Calculated properties

Formula  Space group  System  Method  Electron affinity χ [eV]
Zn3Cd2SSe4  C2  (100) face, 9.1 Å film  HISS  4.05
AgNaC2  P4/mmm  (110) face, 7.9 Å film  DFT (r2SCAN)  3.56
silicon monotelluride  C2  2D sheet, 3 layers  r2SCAN+D3(BJ)  3.68
InYI6  C2  2D sheet, 3 layers  r2SCAN+D3(BJ)  4.67